At the DFT (PBEsol) level, Ag1 Al1 In4 Se8 (space group P-42m, No. 111) shows an incompressibility of 30 GPa.
According to DFT (r2SCAN), zincblende CdS has an incompressibility of 60 GPa. When CdS (P63mc) is measured, the bulk modulus is 61.5 GPa.